{"compound": "ordered BaZr0.5Ti0.5O3", "space_group": "No. 123", "system": "-1% uniaxial strain along [001]", "method": "PBEsol", "remark": "doubtful", "direction-averaged hole mass mh (harmonic mean) [m₀]": 1.171}
{"compound": "La2ScAlO6", "space_group": "No. 12", "system": "on the lattice of La2LuAlO6", "method": "LDA", "direction-averaged hole mass mh (harmonic mean) [m₀]": 1.372}
{"compound": "InAlS3", "space_group": "P63/mmc", "method": "PBE", "direction-averaged hole mass mh (harmonic mean) [m₀]": 0.810}
{"compound": "InAlBN3", "space_group": "P3m1", "method": "r²SCAN+rVV10", "direction-averaged hole mass mh (harmonic mean) [m₀]": 0.580}